First-principles data

TiSi [#62], vacancy-assisted Sb migration, on Si's site, paired with a vacancy of Si, axes b < c < a, rich limits set by the pure elements or spontaneous vacancies, ignoring other compounds | DFT-r2SCAN (remark: this method missed its lab check; diffusion in real samples may be far faster) | diffusion activation energy at the equilibrium vacancy concentration under Ti-rich conditions 4.06 eV | diffusion activation energy at the equilibrium vacancy concentration under Si-rich conditions 5.67 eV
TiN [#225], vacancy-assisted Bi migration, on Ti's site, paired with a vacancy of Ti, rich limits set by the pure elements or spontaneous vacancies, ignoring other compounds | DFT-r2SCAN (remark: this method missed its lab check; diffusion in real samples may be far faster) | diffusion activation energy at the equilibrium vacancy concentration under Ti-rich conditions 5.32 eV | diffusion activation energy at the equilibrium vacancy concentration under N-rich conditions 3.11 eV
Re [#194], vacancy-assisted Ga migration, on Re's site, paired with a vacancy of Re | DFT-r2SCAN (remark: this method missed its lab check on differences between solutes) | activation energy of diffusion with equilibrium vacancies 4.79 eV | E_a for diffusion at constant c_v 1.53 eV
RuSi [#221], vacancy-assisted Ti migration, on Ru's site, paired with a vacancy of Ru, rich limits set by the pure elements or spontaneous vacancies, ignoring other compounds | DFT-r2SCAN (remark: this method missed its lab check; an upper bound; sensitive to the numerical settings; diffusion in real samples may be far faster) | diffusion activation energy at the equilibrium vacancy concentration under Ru-rich conditions 4.59 eV | diffusion activation energy at the equilibrium vacancy concentration under Si-rich conditions 4.32 eV
MoC [#187], vacancy-assisted Sn migration, on C's site, paired with a vacancy of C, rich limits set by the pure elements or spontaneous vacancies, ignoring other compounds | RPBE on r²SCAN geometries (remark: the same calculation in r2SCAN missed its lab check; an upper bound; diffusion in real samples may be far faster) | diffusion activation energy at the equilibrium vacancy concentration under Mo-rich conditions 3.83 eV | diffusion activation energy at the equilibrium vacancy concentration under C-rich conditions 4.19 eV
NbAl3 [#139], vacancy-assisted Ni migration, on Al's site, paired with a vacancy of Al, rich limits set by the pure elements or spontaneous vacancies, ignoring other compounds | optB86b-vdW on r²SCAN geometries (remark: the same calculation in r2SCAN missed its lab check; diffusion in real samples may be far faster) | diffusion activation energy at the equilibrium vacancy concentration under Nb-rich conditions 3.54 eV | diffusion activation energy at the equilibrium vacancy concentration under Al-rich conditions 4.10 eV
VN [#187], vacancy-assisted Bi migration, on N's site, paired with a vacancy of N, rich limits set by the pure elements or spontaneous vacancies, ignoring other compounds | DFT-r2SCAN (remark: this method missed its lab check; a structure wasn't relaxed in its final electronic state; an upper bound; diffusion in real samples may be far faster) | diffusion activation energy at the equilibrium vacancy concentration under V-rich conditions 4.46 eV | diffusion activation energy at the equilibrium vacancy concentration under N-rich conditions 7.17 eV
NiSi2 [#225], vacancy-assisted Au migration, on Si's site, paired with a vacancy of Si, rich limits set by the pure elements or spontaneous vacancies, ignoring other compounds | RPBE on r²SCAN geometries (remark: the same calculation in r2SCAN missed its lab check; diffusion in real samples may be far faster) | diffusion activation energy at the equilibrium vacancy concentration under Ni-rich conditions 1.46 eV | diffusion activation energy at the equilibrium vacancy concentration under Si-rich conditions 1.93 eV